First-principles data

In experiments on Na2TeO3 (P21/c), the formation enthalpy is -1003 kJ/mol. At the r2SCAN level, sodium tellurite in P2₁/c shows an E_form of -1.63 eV per atom. At the r2SCAN+U+rVV10 level, Tl2FeSnCl6 in P-1 shows an E_form of -1.16 eV per atom. At the r2SCAN level, PdAu₃Sn₆ intermetallic in P3m1 shows an E_form of -0.17 eV per atom. At the r2SCAN+U+rVV10 level, FeZrI6 in P-31m shows an E_form of -0.82 eV per atom. At the r2SCAN+rVV10 level, Cl₇Sb₃Se in Cm shows an E_form of -0.92 eV per atom. At the r2SCAN level, LaCoRhGe2 in I-4m2 shows an E_form of -0.74 eV per atom. At the r2SCAN+rVV10 level, BrCs₆H₅ in C2/m shows an E_form of -0.56 eV per atom. At the r2SCAN level, HoFe2Si2 in I4/mmm shows an E_form of -0.59 eV per atom.